- dried amorphous SiO$_{2}$ substrate with exposed, strained silicon sites and 1.4 × 10¹⁴ free OH groups per cm², Ta atom (bonded to 5 Cl, and to O of the surface) of intact adsorbed TaCl5, θ = 0.69 nm⁻²: HSE06 ΔSCF on r2SCAN+rVV10 geometries (remark: its lab check passed, but had no case like this; one small patch, and a learned potential made the glass; the surface is metastable, as it has a lower form; its calibration, in a metal, may not carry over; at best metastable, as a reacted form is lower; a bond of the surface opens; less sure for a transition metal in a compound) Ta 4f7/2 core-electron binding energy (CEBE) from the adsorbate-free substrate's vacuum level on a scale anchored to one measured line 31.57 eV
- single F-for-O substitution in a low-density model of amorphous InGaZnO$_{4}$ at 5.24 g/cm³, Fermi level at E$_{c}$, μ referenced to ½E[F$_{2}$] and ½E[O$_{2}$]: DFT-r2SCAN (remark: a learned potential made the glass; not checked against measurements; some of its traps are shallow in r2SCAN, and may ionise in a larger cell) site-to-site standard deviation of the formation energy in charge state -1 0.37 eV